DFT results

According to DFT-r2SCAN, Ba2TaSnO6 (P4/mmm) has a cell volume per atom of 14.5 Å³ per atom.

According to DFT-HSE06, MgZrCuRh (P-42m) has a cell volume per atom of 16.4 Å³ per atom.